Calculated properties

## gaseous BiBr⁺, doublet, cation of: bismuth monobromide
ωB97X-D3(BJ) results
Bi–Br interatomic distance: 2.443 Å